First-principles data

SrC<sub>2</sub>N<sub>2</sub>Te<sub>2</sub> (C2/c, No. 15) was studied in DFT (r2SCAN), where its density equals 3.885 g/cm³, its mean distance to the nearest neighbour equals 1.633 Å, its lattice constant a equals 11.24 Å, its lattice constant b equals 7.071 Å, its lattice constant c equals 8.496 Å and its β of the conventional cell equals 90.70 °.
GaAlSb<sub>2</sub> (R3m, No. 160) was studied in DFT (PBE), where its density equals 4.688 g/cm³ and its mean distance to the nearest neighbour equals 2.694 Å.
Experiment gives SiC (P63mc) a density of 3.22 g/cm³ (6H, ceramic, 298 K, hot-pressed SiC-N grade, minor sintering additives, about 0.6 wt% O) and a = 3.073, c = 15.08 Å (α, hexagonal). 6H-carborundum (input structure: variant 2 in space group P63mc) was studied in DFT (LDA), where its density equals 3.269 g/cm³, its mean distance to the nearest neighbour equals 1.876 Å, its lattice constant a equals 3.064 Å, its lattice constant c equals 15.03 Å and its shortest distance from Si to another atom equals 1.875 Å.
Within DFT (PBEsol), HfGe2SiO8 (C2) is found to have a density of 3.914 g/cm³, a mean distance to the nearest neighbour of 1.711 Å, a lattice constant a of 7.428 Å, a lattice constant b of 7.380 Å, a lattice constant c of 7.428 Å and a β of the conventional cell of 90.42 °.
In experiments on CoAl (Pm-3m), the density is 6.04 g/cm³ (cubic, theoretical density) and a = 2.864 Å (β, CsCl type). Within DFT (PBEsol), CsCl-type cobalt monoaluminide is found to have a density of 6.294 g/cm³, a mean distance to the nearest neighbour of 2.451 Å, a lattice constant a of 2.830 Å and a mean distance from the Co site to its 8 nearest neighbours of 2.451 Å.
Within DFT (LDA), LiPbAlP<sub>2</sub> (Pmmm, No. 47) is found to have a density of 4.457 g/cm³, a mean distance to the nearest neighbour of 2.521 Å, a lattice constant a of 3.629 Å, a lattice constant b of 4.725 Å, a lattice constant c of 6.585 Å and a mean distance from the P site to its 4 nearest neighbours of 2.451 Å.
As measured, Sc (P63/mmc) has a density of 3 g/cm³ (α, 300 K) and a = 3.3, c = 5.23 Å (hcp). alpha-scandium was studied in DFT (PBE), where its density equals 3.038 g/cm³, its mean distance to the nearest neighbour equals 3.212 Å, its lattice constant a equals 3.317 Å, its lattice constant c equals 5.158 Å and its mean distance from the Sc site to its 12 nearest neighbours equals 3.265 Å.
Al3As2Sb (C222) was studied in DFT (PBE), where its density equals 3.804 g/cm³, its mean distance to the nearest neighbour equals 2.528 Å, its lattice constant a equals 5.901 Å, its lattice constant b equals 17.67 Å and its lattice constant c equals 5.903 Å.
CsRbPb<sub>2</sub>Br<sub>6</sub> (P4/mmm, No. 123) was studied in DFT (PBE), where its density equals 4.288 g/cm³, its mean distance to the nearest neighbour equals 3.235 Å, its lattice constant a equals 5.994 Å, its lattice constant c equals 23.98 Å and its mean distance from the Pb site to its 6 nearest neighbours equals 2.997 Å.
In the lab, Cu2As2O7 (monoclinic) shows a density of 4.67 g/cm³. thortveitite-type copper diarsenate was studied in DFT (PBE), where its density equals 4.403 g/cm³, its mean distance to the nearest neighbour equals 1.754 Å, its lattice constant a equals 7.575 Å, its lattice constant b equals 8.363 Å, its lattice constant c equals 5.038 Å and its β of the conventional cell equals 113.2 °.
InAlN<sub>2</sub> (P3m1, No. 156) was studied in DFT (PBEsol), where its density equals 5.463 g/cm³, its mean distance to the nearest neighbour equals 1.972 Å, its lattice constant a equals 3.315 Å, its lattice constant c equals 10.85 Å and its mean distance from the Al site to its 4 nearest neighbours equals 1.960 Å.
Within DFT (PBEsol), LaFe<sub>3</sub>Si<sub>2</sub> (P6/mmm, No. 191) is found to have a density of 6.987 g/cm³, a mean distance to the nearest neighbour of 2.468 Å, a lattice constant a of 5.259 Å, a lattice constant c of 3.599 Å and a mean distance from the Fe site to its 8 nearest neighbours of 2.492 Å.